Simulation summary

compound & symmetry & system & functional & result \\
\hline
CoAl3 & P4/mmm & +2.4% uniaxial strain along [100] & DFT-PBE & density of states within about 0.2 eV of the Fermi level 0.492 states/eV per atom; mean Fermi velocity 5.426 10⁵ m/s; energy relative to the unstrained cell 4.473 meV/atom; uniaxial stress, positive in tension 3.799 GPa \\
rhombohedral NaGaSeTe & R3m, No. 160 & fixed InGaSeTe cell & DFT (LDA) & density of states within about 0.2 eV of the Fermi level 0.703 states/eV per atom; mean Fermi velocity 2.425 10⁵ m/s \\
Ta & Fm-3m & - & DFT-PBEsol & density of states within about 0.2 eV of the Fermi level 1.197 states/eV per atom; mean Fermi velocity 5.741 10⁵ m/s; energy relative to the P42/mnm structure 256.0 meV/atom \\
tetragonal Sr$_2$CdAlBi$_4$ & I$\bar{4}$m2, No. 119 & -4.5% biaxial strain parallel to (001), zero out-of-plane strain & TPSS & density of states within about 0.2 eV of the Fermi level 0.292 states/eV per atom \\
full-Heusler MnRh$_2$Ti & - & - & RPBE & density of states within about 0.2 eV of the Fermi level 0.318 states/eV per atom; mean Fermi velocity 3.780 10⁵ m/s; spin polarisation near the Fermi level -17.77 %; largest spin moment on one atom 3.748 μB \\
tetragonal BaCaCu$_2$Se$_4$ & P4/mmm, No. 123 & - & DFT-r2SCAN & density of states within about 0.2 eV of the Fermi level 0.293 states/eV per atom \\
rhombohedral HgGeAsBi & R3m, No. 160 & fixed HgGeSbBi cell & DFT-PBE & density of states within about 0.2 eV of the Fermi level 0.573 states/eV per atom; mean Fermi velocity 3.273 10⁵ m/s \\
tetragonal Pt$_2$Ni$_3$ & I4/mmm, No. 139 & - & DFT-PBEsol & density of states within about 0.2 eV of the Fermi level 1.664 states/eV per atom; spin polarisation near the Fermi level -61.03 %; largest spin moment on one atom 0.709 μB \\